Calculated properties

Cu$_{2}$Mg$_{10}$Te$_{24}$Zn$_{13}$ (Pm, No. 6) was studied in r²SCAN, where its volume equals 29.8 Å³/atom.
CsAu4Sb12 (Im-3) was studied in r²SCAN, where its volume equals 28.5 Å³/atom.
Within r²SCAN, CsGe$_{2}$Ir$_{4}$LaSi$_{2}$ (P4/mmm, No. 123) is found to have a volume of 21.4 Å³/atom.
Bi$_{2}$OSr$_{4}$ (I4mm, No. 107) was studied in r²SCAN+rVV10, where its volume equals 31.2 Å³/atom.